Within MACE-MPA-0 (machine-learned potential), Sb2S5 [C2/c] is found to have an energy of formation of 0.10 eV per atom.
Within HSE06, SnSrF6 [R-3, #148] is found to have an energy of formation of -3.22 eV per atom.
NbWSe2Te2 [P3m1] was studied in r2SCAN+rVV10, where its energy of formation equals -0.52 eV per atom.
BaIrBr6 [R-3m] was studied in SevenNet-0 (machine-learned potential) (remark: doubtful: it relaxed to a cell whose proportions differ from the given one's by over 8%), where its energy of formation equals -1.10 eV per atom.
AuPtLaMg [R3m, #160] was studied in BEEF-vdW, where its energy of formation equals -0.88 eV per atom.
Sc2SrS2Se2 [Cccm, #66] was studied in r²SCAN, where its energy of formation equals -2.02 eV per atom.
Within optB88-vdW, Al3NiRh2 [P4/mmm, #123] is found to have an energy of formation of -0.93 eV per atom.
Ag4Au2TaNbSe7S [Pm] was studied in r²SCAN, where its energy of formation equals -0.47 eV per atom.
Ti4InAl [P-6m2] was studied in rev-vdW-DF2 (remark: doubtful: it includes the strain energy of another functional's geometry), where its energy of formation equals -0.20 eV per atom.
Within MS2, AgPt2Zn [I-4m2] is found to have an energy of formation of -0.15 eV per atom.
AgAl2O3Cl [Cm] was studied in r²SCAN, where its energy of formation equals -2.31 eV per atom.
Within MS2, Nb2TaSi3C6 [P3m1, #156] is found to have an energy of formation of 0.11 eV per atom.
Cs2K3NaH4F2 [C2] was studied in BEEF-vdW, where its energy of formation equals -1.05 eV per atom.
Within HSE06, ordered Ge0.75Si0.25 [Pmma, #51] is found to have an energy of formation of 0.02 eV per atom.
Within PBEsol, GaB2P2Sb [P3m1] is found to have an energy of formation of 0.04 eV per atom.
Within OFR2, Ag2Sb [Fm-3m] is found to have an energy of formation of 0.12 eV per atom.